Computed values

Formula	Symmetry	Functional	Mean atomic volume [Å3/atom]
Ti2N2O	No. 36	r²SCAN	16.5